r2SCAN+rVV10 run on Li2CaBi2 [I4/mmm, tetragonal] finished: heat of formation = -0.64 eV atom⁻¹
PBEsol, Reuss's bound at 300 K run on ScZr5 [P-62m, hexagonal] finished: B_R (300 K, PBEsol) = 89.5 GPa
r2SCAN+rVV10 run on Ti3Ag7Ga2 [P4/mmm, tetragonal] finished: spin polarization P of the electric current (P < 0 for minority spin) = 0.0 %, rms Fermi velocity = 5.14 10⁵ m/s, lowest plasma frequency ω_p along any direction = 2.34 eV, ρ × λ = 13.4 10⁻¹⁶ Ω m², product of bulk resistivity and mean free path along the most favourable axis = 9.8 10⁻¹⁶ Ω m², (ρλ)_max (worst axis) = 51.7 10⁻¹⁶ Ω m²
r²SCAN run on TiAlSi [Cmcm, orthorhombic] finished: volume per atom = 14.9 Å3/atom
GGA-PBE run on Mn2Pd4BiSb [R-3m, rhombohedral] finished: volume per atom = 17.6 Å3/atom
time-dependent LDA run on MoB3 [R-3m, rhombohedral] finished: main peak position of the TDDFT energy-loss function = 25.9 eV
derived from G0W0 from r2SCAN run on Rb3OBr [Pm-3m, cubic], start: r²SCAN finished: computed absolute offset of the G₀W₀ energy gap E_g from 2.3 eV = 0.07 eV
r2SCAN, from the Fermi surface run on CuMo3Te4 [P-1] finished: average plasma frequency = 1.14 eV
r2SCAN with independent particles and HSE06's gap run on NaLi2H3 [Immm, orthorhombic], gap: HSE06, wavelength: 589, thickness: 500 finished: polarization anisotropy of the absorption onset = 0.20 eV, absorption coefficient at 589 nm = 0.00 per μm, independent-particle electronic dielectric constant = 3.10, Abbe number = 18.0
GGA-PBE run on SrNiSn4 [Cmcm, orthorhombic] finished: volume per atom = 25.2 Å3/atom
phonons alone in r2SCAN, at 300 K run on MgF [P4/nmm] finished: r2SCAN electron mean free path at 300 K = 15.0 nm
r²SCAN run on HgPb3 [Pm-3m, cubic] finished: heat of formation = 0.02 eV atom⁻¹